Formula	Space group	Case	Method	Remark	Conduction band minimum below the vacuum level [eV]	experiment
Cl3 Nd3 O6 U1	P63/m	(10-10) face, outermost layer Cl, subsurface Nd, from the bulk band edges	r2SCAN	4f levels left out	4.4	-
stibnite Sb2S3	Pnma	(201) surface, ending in 2 Sb over 2 S, 2 S, S (out of SbS), Sb (out of SbS), Sb, half a plane of S and 2 S, from the bulk band edges	r2SCAN+rVV10	-	4.3	-
Pb4Zr3TiO12	I4mm	(100) surface, ending in half a plane of Pb4O4 over Zr3TiO8, from the bulk band edges	r2SCAN	-	2.9	-
Al4 Cr2 O9	P-3c1	(10-10) face, outermost layer O, subsurface Al2O2, from the bulk band edges	HSE06	-	2.8	-
spinel ZnFe2O4	Fd-3m	(110) face, outermost layer a half layer of O, subsurface a half layer of Fe, a half layer of O and ZnFeO2, from the bulk band edges	r2SCAN+U	-	4.6	-
Ga2 Mg1 O6 Te1	C2/c	(110) face, outermost layer O, subsurface Ga and O, from the bulk band edges	HSE06	-	3.6	-
scheelite-type BaMoO4	-	(101) face, outermost layer Ba, subsurface O, from the bulk band edges	HSE06	-	1.1	-
O8 V2 Zn3	Cmce	(130) face, outermost layer O (out of ZnO2), subsurface O (out of VO), Zn, a half layer of O, V (out of VO), O, ZnO (out of ZnO2) and O, from the bulk band edges	r2SCAN	-	5.2	-
monoclinic Y2O3	C2/m	(100) face, outermost layer YO, subsurface O, from the bulk band edges	HSE06	-	-0.3	Y2O3 (Ia-3): electron affinity = 1.84 eV
F6 Ni1 Pd1 Zn1	P-31c	(10-10) face, outermost layer ZnF2 (out of ZnNiF4), subsurface NiF2 (out of ZnNiF4) and Pd2F4, from the bulk band edges	r2SCAN+U	-	4.5	-
Be1 Se2 Zn1	Pna21	(110) face, outermost layer Zn, subsurface Se, from the bulk band edges	r2SCAN	-	2.9	-
NaY(BH4)4	C2221	(110) surface, ending in Na over 3 H, from the bulk band edges	HSE06	-	1.4	-